{"compound": "Mg₂ZnS₃", "space_group": "P3̄m1", "method": "GGA-PBEsol", "remark": "without LO-TO splitting", "highest zone-center phonon [cm⁻¹]": 379}
{"compound": "Ge2SeTe", "space_group": "P4/mmm", "system": "at 0.5 GPa", "method": "DFT-LDA", "remark": "without LO-TO splitting", "highest zone-center phonon [cm⁻¹]": 105}